DFT results

Crystal	Space group	Case	Theory	Remark	Result
vacuum-separated ZrO2 (001) slab containing 3 cation planes and constructed from the non-centrosymmetric orthorhombic structure (space group Pca2_1)	-	polar axis along c, 2 H2O adsorbed on each surface and 1 H⁺ transferred from the positive to the negative surface per 27 Å² cell	r²SCAN+rVV10	the same calculation in HSE06 missed its lab check; sensitive to the arrangement of H; the k-mesh can miss a band edge	bulk-referenced IP on the positive side of the polarization 6.14 eV; ionisation potential from the bulk valence band maximum at the negatively polarised face 5.81 eV
homogeneous gas reaction SiCl4 + SiH2 → SiH2ClSiCl3 (bond insertion)	-	-	PW6B95-D3(BJ)//ωB97X-D3(BJ)	-	molar reaction enthalpy ΔrH at T = 298 K -232.4 kJ/mol
amorphous Ga-Zn-O with Ga:Zn = 1:1	-	Zn atom (bonded to 4 O; 3.91 Å from the defect) at an O vacancy (charge 0; the missing O was bonded to 1 Ga and 3 Zn; nearest metals Ga at 1.6 Å, Zn at 1.8 Å, Zn at 2.5 Å, Zn at 2.7 Å and Ga at 3.6 Å)	r²SCAN	not checked against measurements; a learned potential made the glass; with the core hole its sign may differ	initial-state Zn 1s core-level binding energy shift relative to the Zn average in the defect-free film 0.29 eV; initial-state Zn 1s core-level shift (CLS) from the same atom's binding energy in the pristine structure 0.18 eV
SiMe3Cl adsorbed on hydroxylated hexagonal La2O3(0001), with 10.0 OH per nm²	-	coverage 0.83 per nm², reacted: split into SiC3H9 (on O) and Cl (on La), 1 Si-Cl bond opened	r²SCAN+rVV10	not checked against measurements; one of several forms of this termination; the surface is metastable, as it has a lower form; other products may be lower	reactive adsorption energy relative to the gas-phase molecule (negative = exothermic) -2.42 eV
thermal ALD of PtSi on Si-terminated PtSi(011) (b < a < c setting) using Pt(PF3)4 followed by SiH3N(CH3)2	-	doses: 10 Pa for 2 s then 100 Pa for 10 s, with 5 s purges	a mean-field microkinetic model on rev-vdW-DF2 (worse than guessing on published processes)	this model missed its lab check; growth from the precursor alone may be false; saturation is unsure, as dense layers rebuild the surface; no growth of PtSi, with solid Si3N4 favoured; that may be false, as this functional puts deposition too far uphill	net Pt deposition per ALD cycle at 100 °C 0.00 atoms/nm²; net Si deposition per ALD cycle at 100 °C 0.00 atoms/nm²
distorted cubic TaN(100) without adsorbates	-	Xe atom (bonded to Ta of the surface) of reacted XeF2 (split into Xe (on Ta) and 2 × F (on Ta)), coverage = 0.65/nm2	PBEsol ΔSCF on r²SCAN+rVV10 geometries	not checked against measurements; the thin slab distorts; the surface is metastable, as it has a lower form; the slab is probably too thin, so it may be 0.4 eV off; other products may be lower	Xe 3d5/2 binding energy shift relative to Xe bonded to 2 F in gas-phase XeF2, with the work function of the adsorbate-free surface added -4.81 eV
gas-phase reaction ZnCl2 → ZnCl + Cl	-	-	ωB97M-V//PBE0-D3(BJ)	-	enthalpy change for the reaction at 298 K 430.9 kJ/mol
CH2C* → CHC* + H* step on the Si-terminated RhSi(011) slab (MnP prototype, axes b < a < c)	-	-	harmonic transition-state theory on r²SCAN+rVV10//rev-vdW-DF2	the same calculation in rev-vdW-DF2 missed its lab check on barriers	200 °C forward rate constant, log10(k/s⁻¹) 1.9; 300 °C forward rate constant, log10(k/s⁻¹) 3.8; 400 °C forward rate constant, log10(k/s⁻¹) 5.2; log10 of the reverse reaction rate per site in s⁻¹ at unit coverages and 300 °C 4.6
Sc-doped rocksalt AlN with 33.3% of the cation sites substituted	-	relaxed lattice parameters and positions (zero stress), one Al32Sc16N48 SQS, no configurational averaging	r²SCAN	the same calculation in r2SCAN+rVV10 missed its lab check	ΔE relative to wurtzite 94.4 meV per formula unit
cleavage of the Ge–H bond in the SiGe cluster model Ge(SiH3)2(OH)–H by HF in aqueous solution	-	3 added explicit waters, c(etchant) = 1 mol/L, direct no-adduct path instead of the lowest path located	ωB97M-V/SMD//B3LYP-D4	this method missed its lab check; ωB97M-V's barriers for Ge and SiGe are far above those from measured etch rates	maximum Gibbs energy rise from the reactants or any minimum to a later transition state at 25 °C 127.0 kJ/mol
reaction Ru(cymene)(chd)* → Ru(cymene)* + chd* on Ru(10-15)	-	chd: 1,3-cyclohexadiene, cymene: p-cymene	harmonic transition-state theory on r²SCAN+rVV10//rev-vdW-DF2	the same calculation in rev-vdW-DF2 missed its lab check on barriers	200 °C forward rate constant, log10(k/s⁻¹) 7.6; 300 °C forward rate constant, log10(k/s⁻¹) 8.6; 400 °C forward rate constant, log10(k/s⁻¹) 9.4; log10 of the reverse reaction rate per site in s⁻¹ at unit coverages and 300 °C 1.0; log10 of the reactive uptake coefficient per gas-surface collision at T = 300 °C 0.0
titanium aluminide	#123	P bound to the Ti vacancy, P coordination: 7 Ti + 5 Al, one Al atom shifted from Al site to Ti site	r²SCAN	run without spin, though r2SCAN would give the crystal moments	shortest P-Ti interatomic distance 2.68 angstrom; shortest P-Al interatomic distance 2.77 angstrom; distance from P to the nearest ideal Al lattice site (vacant) 0.15 angstrom